Calculated properties

Mg2GeSiN4 (P21) | PET-OMat-S (machine-learned potential) | elastic Debye temperature 743.0 K
Hg2TeS (P-4m2) | r²SCAN | elastic Debye temperature 112.8 K
TiScBi2O6 (R3) | SevenNet-0 (machine-learned potential) | elastic Debye temperature 309.6 K
GaAl3PSb3 (Amm2) | GGA-PBEsol (remark: doubtful) | elastic Debye temperature 287.7 K
Cd2RbCsF6 (Fm-3m) | revPBE+D3 | elastic Debye temperature 291.2 K
GeHf2N4 (Pm) | PET-OMAD-S (machine-learned potential) | elastic Debye temperature 264.7 K
In5NP3As (Imm2) | PET-OMat-S (machine-learned potential) | elastic Debye temperature 286.7 K
CoTi5 (R-3m) | PET-OMat-S (machine-learned potential) | elastic Debye temperature 433.9 K